According to LDA, polar orthorhombic Hf0.5Zr0.5O2 (space group 29) with cation-site Sc at 6.25% and compensating O vacancies on 1.56% of the O sublattice (clamped to the polar phase's (111) plane at -3% biaxial strain, in its own lowest orientation, one quasi-random Hf15Zr15Sc2O63 cell) (remark: not checked against measurements) has a min(apc, bpc, cpc) of 4.952 angstrom, a middle pseudocubic lattice parameter of 4.983 angstrom and a longest pseudocubic lattice parameter of 5.117 angstrom.
At the PBEsol level, monoclinic (P21/c) HfO2 with Ba on 3.12% of the cation sites and compensating vacancies on 1.56% of the O sites (clamped to the polar phase's (001) plane at 0% biaxial strain, in its own lowest orientation, one quasi-random Hf31BaO63 cell) (remark: not checked against measurements) shows a min(apc, bpc, cpc) of 5.020 angstrom, a middle pseudocubic lattice parameter of 5.249 angstrom and a longest pseudocubic lattice parameter of 5.270 angstrom.
According to HSE06, t-Hf0.5Zr0.5O2:Al (P42/nmc) with 12.5% Al on the cation sublattice and 3.12% charge-compensating V_O on the O sublattice (stress-free, one quasi-random Hf14Zr14Al4O62 cell) (remark: not checked against measurements; the tetragonal cell is distorted, and is tetragonal only on average) has a min(apc, bpc, cpc) of 5.036 angstrom, a middle pseudocubic lattice parameter of 5.063 angstrom and a longest pseudocubic lattice parameter of 5.147 angstrom.
According to LDA, Er-doped antipolar orthorhombic Pbca HfO2 with 12.5% Er on the cation sites and 3.12% charge-compensating O vacancies on the O sites (stress-free, one quasi-random Hf28Er4O62 cell) (remark: not checked against measurements) has a min(apc, bpc, cpc) of 4.994 angstrom, a middle pseudocubic lattice parameter of 5.058 angstrom and a longest pseudocubic lattice parameter of 5.192 angstrom.